Calculated properties

the gas-phase reaction SbBr3 → SbBr2 + Br | PBE0-D3(BJ) | bond dissociation energy at 298 K (as an enthalpy): 269.2 kJ/mol | ΔS(298 K, 1 bar) for the reaction: 138 J/(mol K)
gas-phase reaction BCl3 → BCl2 + Cl | PBE0-D3(BJ) (remark: not checked against measurements) | bond dissociation energy at 298 K (as an enthalpy): 488.6 kJ/mol | ΔS(298 K, 1 bar) for the reaction: 146 J/(mol K)
the gas-phase reaction BH2(NMe2) → BH(NMe2) + H | ωB97M(2)//PBE0-D3(BJ) (remark: not checked against measurements) | bond dissociation energy at 298 K (as an enthalpy): 446.3 kJ/mol
gas-phase reaction MoCp(CO)2(NO) → MoCp(CO)(NO) + CO | PBE0-D3(BJ) (remark: this method missed its lab check; a ground state's spin is unsure) | bond dissociation energy at 298 K (as an enthalpy): 228.6 kJ/mol | ΔS(298 K, 1 bar) for the reaction: 158 J/(mol K)
gas-phase reaction InCl2(OSiMe3) → InCl2 + OSiMe3 | CCSD(T)//PBE0-D3(BJ) (remark: not checked against measurements) | bond dissociation energy at 298 K (as an enthalpy): 369.7 kJ/mol
gas-phase reaction Mo(CO)5(SMe2) → Mo(CO)4(SMe2) + CO | CCSD(T)//PBE0-D3(BJ) | bond dissociation energy at 298 K (as an enthalpy): 147.2 kJ/mol
gas-phase reaction AlCl(OiPr)2 → Al(OiPr)2 + Cl | CCSD(T)//PBE0-D3(BJ) (remark: not checked against measurements) | bond dissociation energy at 298 K (as an enthalpy): 495.8 kJ/mol
gas-phase reaction GeCl4(C2H4) → GeCl4 + C2H4 | PBE0-D3(BJ) (remark: not checked against measurements; a ligand is only loosely held) | bond dissociation energy at 298 K (as an enthalpy): 5.8 kJ/mol | ΔS(298 K, 1 bar) for the reaction: 100 J/(mol K)
gas-phase reaction LaCp2(OSiMe3) → LaCp2 + OSiMe3 | ωB97M-V//PBE0-D3(BJ) (remark: not checked against measurements) | bond dissociation energy at 298 K (as an enthalpy): 551.5 kJ/mol | Gibbs free energy of reaction at 298 K and 1 bar: 508 kJ/mol | Gibbs free energy of reaction at 500 K and 1 bar: 474 kJ/mol | Gibbs free energy of reaction at 700 K and 1 bar: 440 kJ/mol
gas-phase reaction In(NH2)(NMe2)2 → In(NH2)(NMe2) + NMe2 | ωB97M(2)//PBE0-D3(BJ) (remark: not checked against measurements) | bond dissociation energy at 298 K (as an enthalpy): 242.1 kJ/mol
the gas-phase reaction Ti(NMe2)3(hfac) → Ti(NMe2)3 + hfac, hfac: hexafluoroacetylacetonato | r2SCAN-D4//PBE0-D3(BJ) (remark: not checked against measurements) | bond dissociation energy at 298 K (as an enthalpy): 476.3 kJ/mol
gas-phase reaction Ti(NMe2)3(Me-amd) → Ti(NMe2)3 + Me-amd, Me-amd: N,N'-dimethylacetamidinato | PBE0-D3(BJ) (remark: not checked against measurements) | bond dissociation energy at 298 K (as an enthalpy): 360.7 kJ/mol | ΔS(298 K, 1 bar) for the reaction: 197 J/(mol K)
gas-phase reaction Te(iBu)Cl → TeCl + iBu | ωB97M-V//PBE0-D3(BJ) (remark: spin-orbit coupling is treated only roughly) | bond dissociation energy at 298 K (as an enthalpy): 216.3 kJ/mol | Gibbs free energy of reaction at 298 K and 1 bar: 166 kJ/mol | Gibbs free energy of reaction at 500 K and 1 bar: 130 kJ/mol | Gibbs free energy of reaction at 700 K and 1 bar: 94 kJ/mol
gas-phase reaction TiCp2(OtBu)2 → TiCp2(OtBu) + OtBu | ωB97M(2)//PBE0-D3(BJ) (remark: not checked against measurements) | bond dissociation energy at 298 K (as an enthalpy): 283.4 kJ/mol
the gas-phase reaction Hf(NH2)3(NMe2) → Hf(NH2)3 + NMe2 | CCSD(T)//PBE0-D3(BJ) (remark: not checked against measurements; a structure keeps a stray imaginary mode) | bond dissociation energy at 298 K (as an enthalpy): 393.2 kJ/mol
the gas-phase reaction W(NtBu)2(OiPr)2 → W(NtBu)2(OiPr) + OiPr | ωB97M(2)//PBE0-D3(BJ) (remark: not checked against measurements) | bond dissociation energy at 298 K (as an enthalpy): 437.6 kJ/mol
gas-phase reaction IrCp(CO)(NCMe) → IrCp(NCMe) + CO, NCMe: acetonitrile | PBE0-D3(BJ) (remark: not checked against measurements) | bond dissociation energy at 298 K (as an enthalpy): 281.3 kJ/mol | ΔS(298 K, 1 bar) for the reaction: 171 J/(mol K)
gas-phase reaction Zr(OMe)3(SH) → Zr(OMe)3 + SH | r2SCAN-D4//PBE0-D3(BJ) (remark: not checked against measurements) | bond dissociation energy at 298 K (as an enthalpy): 373.8 kJ/mol
the gas-phase reaction ZrCl3(OPh) → ZrCl3 + OPh | ωB97M(2)//PBE0-D3(BJ) (remark: not checked against measurements) | bond dissociation energy at 298 K (as an enthalpy): 415.7 kJ/mol
gas-phase reaction Pb(NMe2) → Pb + NMe2 | ωB97M(2)//PBE0-D3(BJ) (remark: not checked against measurements; spin-orbit coupling is treated only roughly) | bond dissociation energy at 298 K (as an enthalpy): 148.1 kJ/mol
gas-phase reaction WF5(NH2) → WF5 + NH2 | PBE0-D3(BJ) (remark: not checked against measurements) | bond dissociation energy at 298 K (as an enthalpy): 326.3 kJ/mol | ΔS(298 K, 1 bar) for the reaction: 181 J/(mol K)
gas-phase reaction SbCl2(OEt) → SbCl2 + OEt | CCSD(T)//PBE0-D3(BJ) (remark: not checked against measurements) | bond dissociation energy at 298 K (as an enthalpy): 312.2 kJ/mol
gas-phase reaction SnCl3(NSi2H6) → SnCl3 + NSi2H6, NSi2H6: disilylamido | r2SCAN-D4//PBE0-D3(BJ) (remark: not checked against measurements) | bond dissociation energy at 298 K (as an enthalpy): 292.6 kJ/mol
gas-phase reaction NbCl3 → NbCl2 + Cl | ωB97M-V//PBE0-D3(BJ) (remark: not checked against measurements) | bond dissociation energy at 298 K (as an enthalpy): 420.3 kJ/mol | Gibbs free energy of reaction at 298 K and 1 bar: 385 kJ/mol | Gibbs free energy of reaction at 500 K and 1 bar: 360 kJ/mol | Gibbs free energy of reaction at 700 K and 1 bar: 335 kJ/mol
gas-phase reaction MoCl2(OiPr)3 → MoCl(OiPr)3 + Cl | ωB97M-V//PBE0-D3(BJ) | bond dissociation energy at 298 K (as an enthalpy): 276.3 kJ/mol | Gibbs free energy of reaction at 298 K and 1 bar: 236 kJ/mol | Gibbs free energy of reaction at 500 K and 1 bar: 209 kJ/mol | Gibbs free energy of reaction at 700 K and 1 bar: 182 kJ/mol
gas-phase reaction GaMe2(NHtBu) → GaMe2 + NHtBu | ωB97M(2)//PBE0-D3(BJ) (remark: not checked against measurements) | bond dissociation energy at 298 K (as an enthalpy): 370.7 kJ/mol
gas-phase reaction Ru(CO)4(SMe2) → Ru(CO)4 + Me2S | CCSD(T)//PBE0-D3(BJ) | bond dissociation energy at 298 K (as an enthalpy): 107.9 kJ/mol
gas-phase reaction AuCl(NH3) → AuCl + NH3 | r2SCAN-D4//PBE0-D3(BJ) (remark: this method missed its lab check) | bond dissociation energy at 298 K (as an enthalpy): 199.4 kJ/mol
gas-phase reaction Fe(dmp)3 → Fe(dmp)2 + dmp, dmp: 3-dimethylaminopropyl | ωB97M(2)//PBE0-D3(BJ) (remark: not checked against measurements; a ground state's spin is unsure) | bond dissociation energy at 298 K (as an enthalpy): 156.4 kJ/mol
the gas-phase reaction LaF2 → LaF + F | ωB97M-V//PBE0-D3(BJ) (remark: not checked against measurements; spin-contaminated) | bond dissociation energy at 298 K (as an enthalpy): 644.7 kJ/mol | Gibbs free energy of reaction at 298 K and 1 bar: 614 kJ/mol | Gibbs free energy of reaction at 500 K and 1 bar: 593 kJ/mol | Gibbs free energy of reaction at 700 K and 1 bar: 571 kJ/mol
gas-phase reaction SbH2(NHtBu) → SbH2 + NHtBu | PBE0-D3(BJ) (remark: not checked against measurements) | bond dissociation energy at 298 K (as an enthalpy): 223.0 kJ/mol | ΔS(298 K, 1 bar) for the reaction: 174 J/(mol K)
gas-phase reaction InF2(OH) → InF(OH) + F | ωB97M(2)//PBE0-D3(BJ) (remark: not checked against measurements) | bond dissociation energy at 298 K (as an enthalpy): 435.1 kJ/mol